First-principles data

We ran HSE06-D3//r2SCAN+rVV10 on HCl on amorphous SiO₂ with 2.1 trimethylsiloxy (OSiMe3) and 2.1 OH groups per nm² (0.69 intact molecules per nm²) (remark: not checked against measurements; one small patch, and a learned potential made the glass; the surface is metastable, as it has a lower form) and found that its adsorption energy, negative when adsorption is favourable is -0.43 eV.

We ran vdW-DF2 on Zr(NMe2)4 adsorbed on TiN(111), with a full layer of O in the places of the next N (0.68 intact molecules per nm²) (remark: not checked against measurements; partly dissociated, with a bond stretched by over 18%; an idealized termination; at best metastable, as a reacted form is lower in r2SCAN+rVV10; a bond of the surface opens) and found that its adsorption energy, negative when adsorption is favourable is -2.94 eV.

When SF₄ on H-terminated Si(111), all top-layer Si dangling bonds capped by H (0.87 intact molecules per nm²) is calculated with HSE06-D3//r2SCAN+rVV10 (remark: not checked against measurements), the adsorption energy, negative when adsorption is favourable is -0.22 eV.

We ran r2SCAN+rVV10 on AlEt3 adsorbed on bare Ru(0001) (0.99 intact molecules per nm²) (remark: this method missed its lab check; partly dissociated, with a bond stretched by over 18%; counts from the monomer, though the vapour can be largely dimers) and found that its adsorption energy, negative when adsorption is favourable is -2.96 eV.

We ran HSE06-D3//r2SCAN+rVV10 on Y(EtCp)3 adsorbed on hydroxylated α-Al2O3(0001), with 15.3 bridging OH per nm² (0.73 intact molecules per nm²) (remark: not checked against measurements) and found that its adsorption energy, negative when adsorption is favourable is -1.26 eV.

When EtSH adsorbed on amorphous HfO2 with 6.7 OH per nm² (0.84 intact molecules per nm²) is calculated with RPBE-D3//r2SCAN+rVV10 (remark: not checked against measurements; one small patch, and a learned potential made the glass), the adsorption energy, negative when adsorption is favourable is -0.87 eV.

We ran vdW-DF2 on OH adsorbed on bare Mo(110) (coverage 0.89 per nm², intact) (remark: the same calculation in r2SCAN+rVV10 missed its lab check) and found that its adsorption energy, negative when adsorption is favourable is -4.09 eV.

We ran RPBE-D3//r2SCAN+rVV10 on atomic H adsorbed on β-Si3N4(0001) with 6.0 F and 6.0 NH per nm² (surface concentration 0.67E14 cm-2) (remark: not checked against measurements) and found that its adsorption energy, negative when adsorption is favourable is -0.07 eV and its E_ads (vs. ½ H₂) is 2.22 eV.